Simulation summary

| Crystal | Space group | Case | Method | Result |
|---|---|---|---|---|
| monoclinic W3MoGeSi7 | Cm | (001) plane strained biaxially by +2.4% | DFT-PBEsol | volume 14.1 Å³ per atom |
| monoclinic Ca2SnTeO6 | C2/m | +1.5% equibiaxial strain in (001), other strain components zero | DFT-PBE | mean in-plane stress, positive in tension 4.101 GPa |